Calculated properties

With DFT (PBE), we obtain for SrLaGe4 (#191) (1/1 superlattice) (remark: doubtful: it includes the strain energy of another functional's geometry) a formation enthalpy of -0.5 eV per atom.